DFT results

crystal  case  method  remark  vertical dissociation energy for removing a neutral chlorine atom at fixed geometry [eV]
Cl-modified (100) Si (2×1 reconstruction, starting termination of 1 OH + 1 H per dimer, OH on one side of the row only, 0.8 Cl-for-OH substitutions per nm²)  recoil ejection of Cl from the surface, kick along the outward normal to the Cl atom, which has 1 Cl-Si bond to the surface and lies 0.14 Å below the highest atom, 1.18 nm² cell at 0 K  r2SCAN+rVV10 on r2SCAN geometries  the same calculation in r2SCAN missed its lab check on differences between elements' cohesive energies  4.25